DFT results

When surface decomposition of SiF₂I₂* to SiF₂I* + I* on the Si termination of NbSi₂(10-12) is calculated with harmonic transition-state theory on r²SCAN+rVV10//rev-vdW-DF2 (remark: the same calculation in rev-vdW-DF2 missed its lab check on barriers; the saddle is mainly another motion than the bond's breaking), the base-10 logarithm of the forward reaction rate constant in s⁻¹ at 200 °C is 10.6, the base-10 logarithm of the forward reaction rate constant in s⁻¹ at 300 °C is 10.9, the base-10 logarithm of the forward reaction rate constant in s⁻¹ at 400 °C is 11.2, the log10 of the reverse reaction rate per site in s⁻¹ at unit coverages and 300 °C is -3.5 and the log10 of the reactive uptake coefficient per gas-surface collision at T = 300 °C is -1.7.